| compound | space group | functional | conduction-band effective mass [m_0] |
|---|---|---|---|
| MgHgZn2Se4 | I-42m | r²SCAN | 0.13 |
| tetragonal ordered MgSe0.4Te0.6 | I-4m2 | HISS | 0.22 |
| monoclinic Se2PtS6 | C2/m | HSE06+D3(BJ) | 0.43 |
| orthorhombic Ba2CdF6 | Immm | WC | 0.61 |